Calculated properties

monoclinic ordered TiS0.8Se1.2 (space group C2/m), C2/m atomic arrangement with 23% mixed pairs by TM (remark: doubtful: it includes the strain energy of another functional's geometry) -> energy difference ΔE with respect to the C2/m arrangement having 53% dissimilar-atom pairs 1.820 meV/atom